{"compound": "SiH2Cl2 adsorbed on Mo(321)", "method": "rev-vdW-DF2", "remark": "some starts fell apart, so it may be short-lived", "d(Cl_ads–Mo_surf), shortest [Å]": 2.66, "internal Cl-Si bond length of the adsorbate [Å]": 2.10, "internal Si-H bond length of the adsorbate [Å]": 1.49}